Computed values

crystal & space group & case & theory & remark & result \\
\hline
zinc oxide & - & $\mathrm{Vac_{Zn}}$ center, charge -2, atom: O with 3 Zn at 1.88 to 1.89 Å, 2.2 Å from the defect & r2SCAN ΔSCF & such values missed their lab check & E$_B$(O 1s) − E$_B$(O 1s, perfect crystal) -1.84 eV; initial-state contribution to the O 1s core-level shift relative to the perfect crystal -1.90 eV; final-state relaxation contribution to the O 1s BE shift from the perfect-lattice value 0.06 eV \\
MFM capacitor at V = 0 (film: Pca21 Hf$_{0.5}$Zr$_{0.5}$O$_2$ (111), both electrodes: Ru (0001)) & - & 6 cation planes thick, ordered alloy, hcp Ru strained to fit the film, abrupt single-domain model, polarization counted from cubic fluorite, with Al in place of all the outermost cations and 1/2 O removed for each outermost cation at its top interface, polarized away from the top interface & PBEsol on r2SCAN+rVV10 geometries & not checked against measurements & through-thickness electric field in the film (positive along P, negative against it) 0.2 MV/cm \\
ClF$_3$ on Si$_{0.5}$Ge$_{0.5}$(100)-(2×1):H, one H on every dimer atom & - & coverage 0.82 per nm², intact & r2SCAN+rVV10 & one random arrangement of the alloy; at best metastable, as a reacted form is lower in r2SCAN+rVV10 & shortest bond from adsorbate Cl to surface H 1.71 angstrom; maximum adsorption-induced Cl–F bond length change 0.142 angstrom \\
C$_2$H$_6$* on Al-terminated θ-CuAl$_2$(001) & - & - & optB88-vdW//rev-vdW-DF2 & the same calculation in rev-vdW-DF2 missed its lab check & ΔE$_{ads}$ (negative for stable adsorption) -0.25 eV; formation energy relative to CH$_4$(g) and H$_2$(g) 0.46 eV \\
bare W(110) & - & reaction SiMe2(nBu)(NMe2) → C8H20NSi* + H* (by C-H scission; SiMe2(nBu)(NMe2) = butyl(dimethylamino)dimethylsilane), 1.13 nm² cell, gas at 10 Pa & transition-state theory on r2SCAN+rVV10 & this method missed its lab check on sticking probabilities; crowded by its periodic images & E$_a$(from adsorbed state, 250 °C) in the Arrhenius rate law 0.18 eV; lg(A/s⁻¹) for the forward reaction of the adsorbed reactant, T = 250 °C 12.2; log10 of the rate constant from the adsorbed state in s⁻¹ at 250 °C 10.5; decadic logarithm of the reverse reaction rate constant, k in s⁻¹, at 250 °C -1.2; log10 of the reactive sticking coefficient at 250 °C 0.0 \\
Cu2O(100) with 5.6 bridging OH per nm² (a model of copper's native oxide) & - & reaction C4H9S* + H2 → BuSH + H* at a full inhibitor layer of butanethiol (bound by BuSH + OH* → C4H9S* + H2O; 5.6 per nm²), 1.43 nm² cell & rev-vdW-DF2//r2SCAN+rVV10 & r2SCAN+rVV10 missed its lab check on layers' densities and losses & ΔE$_r$ for forming the adsorbed products from the non-interacting reactants 1.21 eV; overall reaction energy, separated reactants to separated products 1.38 eV; energy required to desorb the gaseous product 0.17 eV \\
single Rh adatom on clean InP(110) & - & - & transition-state theory on HSE06//r2SCAN+rVV10 with r2SCAN+rVV10's prefactor & the same calculation in r2SCAN+rVV10 missed its lab check on barriers; it lies within the top layers, so is no ordinary adatom & site-to-site jump frequency per path along the second-easiest direction at 25 °C 1.1e-07 s⁻¹; site-to-site jump frequency per path along the second-easiest direction at 100 °C 0.00084 s⁻¹; site-to-site jump frequency per path along the second-easiest direction at 250 °C 22 s⁻¹; site-to-site jump frequency per path along the second-easiest direction at 400 °C 6000 s⁻¹ \\
Al/Ni-terminated NiAl(110) with adsorbed PH$_2$ & - & - & rev-vdW-DF2 & - & shortest P–Ni bond length between adsorbate and surface 2.21 angstrom; shortest P–Al bond length between adsorbate and surface 2.79 angstrom; P-H bond length of the adsorbed species 1.43 angstrom \\
the aqueous reaction CH3C(O)OOH + Si(GeH3)2(SiH3)(SiH2OH) → CH3COOH + Si(GeH3)2(SiH3)(OSiH2OH) & - & undissociated molecules at 1 mol/L in pure water, no explicit solvent & DLPNO-CCSD(T)/CBS//B3LYP-D4 plus ωB97M-V/SMD solvation & checked against only a few measurements & ΔG at 25 °C -510.6 kJ mol⁻¹ \\
gallium nitride & - & $\mathrm{Ni_{Ga}}$ center, charge 0, spin 3/2, about C3v symmetry, nucleus: Ga with 4 N at 1.94 to 1.96 Å, 3.17 Å from the atom with the most spin, mean of 3 alike, the higher in isotropic coupling's size of 2 such & hybrid DFT (HSE06) & - & e²qQ/h for ⁶⁹Ga 3.25 MHz; quadrupolar asymmetry parameter η$_Q$ 0.26; Voronoi atomic spin population ρ 0.005 electrons; PAW-sphere s spin population of the atom -0.001 electrons; p contribution to the site's PAW-sphere spin magnetisation 0.002 electrons; d contribution to the site's PAW-sphere spin magnetisation 0.003 electrons \\
interstitial Zn in amorphous ZrO$_2$ & - & charge +2, mean over cells & DFT (r2SCAN) & a learned potential made the glass & Bader net charge q$_B$ of Zn at the top of the migration barrier 1.26 e; total magnetization at the diffusion saddle point 0 μ_B; closest-atom distance from Zn in the transition-state configuration for migration 1.81 angstrom; transition-state strain energy of the glass matrix for migration 3.61 eV \\
anti-aligned van der Waals bilayer of HfS$_2$ with an AbC bottom layer and a CbA top layer & - & at +4% biaxial strain, sites lettered from the bottom, anions in capitals & HSE06-D3(BJ) on r2SCAN+rVV10 geometries & not checked against measurements; sensitive to the layer spacing, which this method didn't relax & energy measured from that of the AbC AcB stacking sequence 101.33 meV per unit cell \\
the gas-phase dissociative ionization e⁻ + nBu → 1-C4H8⁺ + H + 2 e⁻ & - & parent molecule: butyl radical & PBE0-D3(BJ)//ωB97X-D3(BJ) & not checked against measurements & 0 K thermochemical threshold energy 10.71 eV \\
hydrolytic Si–N scission by the acid H$_3$O⁺(aq) in a Si(NHSiH$_3$)$_2$(NH$_2$)-NHSiH$_3$ cluster representing silicon nitride & - & 3 further explicit waters, etchant at 1 mol/L, associative path & r2SCAN-D4/SMD//B3LYP-D4 & this method missed its lab check; in ωB97M-V/SMD it lies below a neighboring minimum, so is no barrier from that side & TS2 free energy referenced to the free reactants (H-transfer step, T = 25 °C) 1.3 kJ mol⁻¹ \\
molybdenum disilicide & I4/mmm, no. 139 & $\mathrm{Hf_{Mo}}$ center & LAK + defect scattering theory & not checked against measurements; only the initial slope, as a whole at.% may add far less; may not be converged with the cell's size & orientationally averaged specific residual resistivity (dilute limit) 118 μΩ cm per at.% \\
In adatom on porous free-standing graphene lacking one six-atom ring, the 6 dangling-bond edge atoms each capped by one H & - & where it lands, in a periodic sheet of 72 atoms & r2SCAN+rVV10 & - & work function on the side with the atom 3.67 eV \\
surface of dried amorphous SiO$_2$, with exposed Si atoms under strain and 1.4 free OH per square nanometre & - & O atom (bonded to H and C, and to Si of the surface) of intact adsorbed iPrOH, coverage 0.69 per nm² & HSE06 ΔSCF on r2SCAN+rVV10 geometries & its lab check passed, but had no case like this; one small patch, and a learned potential made the glass; the surface is metastable, as it has a lower form; at best metastable, as a reacted form is lower & O 1s core-level binding energy (CLBE, from the surface's pre-adsorption vacuum level, aligned to one measured peak) 541.07 eV; O 1s core-level shift with respect to the substrate line 2.91 eV \\
a-InGaZnO$_4$ (low density, 4.75 g/cc) & - & O atom (bonded to 1 In, 1 Ga and 1 Zn; 3.37 Å from the defect) at an O vacancy holding one H (charge +1; as H on metal; the missing O was bonded to 3 In; nearest metals In at 2.2 Å, In at 2.2 Å, In at 3.0 Å, Zn at 3.2 Å and In at 3.7 Å) & DFT (r2SCAN) & not checked against measurements; a learned potential made the glass; without the cell's charged background, about 0.2 eV higher per unit of positive charge; with the core hole its sign may differ & O 1s XPS binding energy shift (initial-state approximation) referenced to the mean of all O sites in the defect-free film 0.09 eV; initial-state O 1s core-level shift (CLS) from the same atom's binding energy in the pristine structure 0.17 eV \\
the reactant complex of the gas-phase ligand exchange CuCl + SiH(CH3)3 → CuH + SiCl(CH3)3 & - & singlet & ωB97M-V//ωB97X-D3(BJ) & not checked against measurements & enthalpy minus the summed enthalpies of the isolated reactants, all at 298 K -110.7 kJ mol⁻¹ \\
In-Ga-O in the amorphous phase (In:Ga at. ratio 3:1) & - & O atom (bonded to 2 In and 1 Ga; 2.96 Å from the defect) at interstitial H (charge -1; as a hydroxyl; nearest metals In at 2.6 Å, Ga at 2.6 Å, In at 2.8 Å, In at 2.8 Å and In at 3.1 Å) & DFT (r2SCAN) & such values missed their lab check; a learned potential made the glass; it may ionize in a larger cell; metals trap two of the electrons, and in HSE06 such forms are almost never as stable as charge +1; includes a lasting rearrangement of the glass; the sign means little, as η is near 1 & C_Q(¹⁷O) -3.68 MHz; η$_Q$ 0.94 \\
Ag$_2$La & Imma, no. 74 & r2SCAN structure, axes a < b < c & DFT-PBEsol & - & areal ballistic conductance for transport normal to the (001) plane 0.487 ×10¹⁵ S/m²; areal ballistic conductance for transport normal to the (100) plane 0.526 ×10¹⁵ S/m²; areal ballistic conductance for transport normal to the (010) plane 0.427 ×10¹⁵ S/m²; areal ballistic conductance for transport normal to the (110) plane 0.514 ×10¹⁵ S/m²; areal ballistic conductance for transport normal to the (101) plane 0.523 ×10¹⁵ S/m²; areal ballistic conductance for transport normal to the (011) plane 0.476 ×10¹⁵ S/m² \\
the L12 Al3Sc(111) / 8.1 N atoms per nm² / L12 Al3Sc(111) junction & - & listed from the bottom up, close-packed rows parallel, the two leads aligned & r2SCAN + Landauer transport & this method missed its lab check on sharp joins of pure metals; an idealized interface; a lower structure may exist & resistance–area product (RA) 2.47 fΩ m²; mean electron reflection probability 57.1 %; conductance per area from the Landauer formula 0.2315 ×10¹⁵ S/m² \\
Y-doped wurtzite Al$_{0.67}$Sc$_{0.33}$N with Y on 16.7% of cation sites & - & (0001) film at -2% biaxial strain, one quasi-random Al24Sc16Y8N48 cell & r2SCAN+rVV10 & the same calculation in HSE06 missed its lab check & calculated bandgap energy (counting any defect levels) 3.23 eV \\
baddeleyite-type hafnium oxide & - & $\mathrm{Os_{Hf}}$ center, net spin 1 μB at charge +3 and 2 μB at charge +2 & DD-r2SCAN & such values missed their lab check & E(q = +3, R$_{eq}$ of q = +2) − E(q = +3, R$_{eq}$ of q = +3) 0.83 eV; Huang–Rhys factor for lattice relaxation after the charge-state change +2 → +3, evaluated in charge state +3 21; effective phonon energy at charge +3, +3/+2 configuration coordinate 32 meV; E(q = +2, R$_{eq}$ of q = +3) − E(q = +2, R$_{eq}$ of q = +2) 0.92 eV; Huang–Rhys factor for lattice relaxation after the charge-state change +3 → +2, evaluated in charge state +2 23; effective phonon energy at charge +2, +3/+2 configuration coordinate 33 meV \\